Calculated properties

DFT (PBEsol) gives CuZr2 in C2/m (-3.6% biaxial strain in the (010) plane, other dimensions held) a mean density of states in a window of roughly ±0.2 eV centred on E<sub>F</sub> of 0.962 states/eV per atom, a strain energy of 43.71 meV atom⁻¹ and a mean in-plane stress (negative in compression) of -11.23 GPa.
DFT-LDA gives Ni<sub>4</sub>In<sub>3</sub>Si<sub>3</sub> in Pm a mean density of states in a window of roughly ±0.2 eV centred on E<sub>F</sub> of 0.430 states/eV per atom.